Calculated properties

## Mg₅In₂ in Cmcm
r2SCAN results
Fermi-level DOS projected onto In 5s orbitals (per eV per In atom): 0.10
Fermi-level DOS projected onto In 5p orbitals (per eV per In atom): 0.39

## Li3AlAs2 in Ibam
r2SCAN results
shortest Al–As bond length: 2.48 angstrom
shortest Li–As bond length: 2.59 angstrom

## FeRhCu in P4/nmm
r2SCAN results
modulus of the copper nuclear quadrupole coupling e²Qq/h: 2.60 MHz
highest Cu NQR frequency: 1.30 MHz

## YAuSe₂ in Ima2
r²SCAN shifted to the HSE06 gap results
calculated absorption onset relative to the band gap: 0.18 eV
optical absorption edge at 10 μm⁻¹ (direct transitions only): 1.88 eV
α at 589 nm (direct transitions only): 22 per μm
photovoltaic efficiency limit of a 0.5 μm film from direct optical transitions: 25.4 %